r2SCAN+rVV10 run on dimer-reconstructed Si(100)-(2×1) surface with each dimer atom capped by one H, etch step H2O2(g) → H2O (near the surface, with no covalent bond to it) + O (on the site's own Si and its neighbour Si), with the surface's Si-Si parted (the first reaction of H2O2 near the Si-H end group's bond of (*Si)2(*SiH)SiH), cell area 1.18 nm² finished: ZPE(TS) − ZPE(adsorbed state) = -0.05 eV, ΔZPE of the transition state relative to the separated reactants = -0.02 eV, ΔZPE of adsorption before reaction = 0.04 eV, reaction ZPE change, ΔZPE_rxn (product minus separated reactants) = 0.05 eV
r2SCAN+rVV10 run on α-cristobalite SiO2(101) with 4.9 single silanols per nm², reaction O-H* + SiMe3(OEt) → O-SiMe3* + EtOH (first ligand exchange), 1.63 nm² cell finished: change in activation energy on including ZPE, with the adsorbed state as the initial state = 0.03 eV, ZPE(TS) − ZPE(separated reactants) = 0.06 eV, zero-point correction to E_ads before reaction = 0.03 eV, zero-point energy correction to the reaction energy from the separated reactants to the separated products = 0.02 eV
r2SCAN+rVV10 run on otherwise clean silicon (001)-(2×1) surface whose top atomic layer is germanium, reaction SiH2Cl* → SiH2* + Cl* (decomposition of an adsorbed fragment; the group's Cl moves to a surface Ge atom that is three or more bonds from its site, and its Si atom bonds to a surface Ge atom that is two bonds from its site) at the two atoms of one dimer (Ge-SiH2Cl and Ge-Cl), surface supercell of 2.36 nm² finished: ΔZPE‡ = -0.02 eV